crystal; symmetry; case; method; remark; result
the reaction W(CH3)6(g) + 2 SiH4(g) → WSi2(s) + 4 H2(g) + 6 CH3(g); -; -; RPBE//rev-vdW-DF2; this method missed its lab check, putting depositions too far uphill; "E_elec(products) − E_elec(reactants) 5.50 eV; free energy change of the reaction at 200 °C, 1 bar of each gas 0.19 eV; free energy change of the reaction at 300 °C, 1 bar of each gas -0.77 eV; free energy change of the reaction at 400 °C, 1 bar of each gas -1.73 eV"
gas-phase dissociation H2O2⁻ (rearranged) → HO2 + H⁻; -; parent molecule: hydrogen peroxide; ωB97M-V//ωB97X-D3(BJ); not checked against measurements; energy of dissociation at 0 K 3.95 eV
the gas-phase reaction SiH2Cl2 → SiCl2 + H2; -; -; CCSD(T)//PBE0-D3(BJ); -; heat of reaction at 298 K (ΔH, negative if exothermic) 148.8 kJ/mol
Mo((CH3)3CN)2(HN(CH3)2)(N(CH3)2)(NH2) adsorbed on Mo/N-terminated β-Mo2N(001); -; -; RPBE//rev-vdW-DF2; "the same calculation in rev-vdW-DF2 missed its lab check; some starts fell apart, so it may be short-lived"; energy of formation from Mo(s), CH4(g), NH3(g) and H2(g) 12.18 eV
reaction cyclo[C(CCH)CHCHCHCHCH]* → cyclo[C(CCH)CCHCHCHCH]* + H* on Mo(110) precovered with 10.7 O per nm²; -; 1.12 nm² cell; RPBE//rev-vdW-DF2; "not checked against measurements; the layer rearranges into a higher form than its reference, and a lower one may exist; the layer rearranges into a lower form than its reference; the layer has a lower arrangement that the search missed"; reaction energy with each species adsorbed separately 0.33 eV
gas-phase DEA reaction GaF2I + e⁻ → GaFI⁻ + F; -; -; ωB97M-V//ωB97X-D3(BJ); not checked against measurements; thermochemical threshold at 0 K 1.92 eV
the gas-phase dissociative ionization e⁻ + Y(OMe)3 → Y(OMe)2⁺ + OCH3 + 2 e⁻; -; -; PBE0-D3(BJ)//ωB97X-D3(BJ); not checked against measurements; thermochemical threshold at 0 K 9.95 eV
Ta2AlC MAX phase; P63/mmc; (11-20) top surface, current along [1-100], single crystal with fully diffuse surfaces; r²SCAN + a Boltzmann size-effect model; "not checked against measurements; its bulk resistivity comes from a calculation that missed its lab check"; "resistivity at 295 K for a film thickness of 5 nm 22.8 uOhm cm; resistivity at 295 K for a film thickness of 10 nm 16.3 uOhm cm; resistivity at 295 K for a film thickness of 20 nm 12.8 uOhm cm"